First-principles data

NaLiZnSe2 (010) surface (C2/m), slab thickness = 4.0 Å by HSE12+SOC -> IP 5.89 eV
Sc5Si2Sb (Fmmm) by r2SCAN meta-GGA -> density of states within about 0.4 eV of the Fermi energy 1.100 states/eV per atom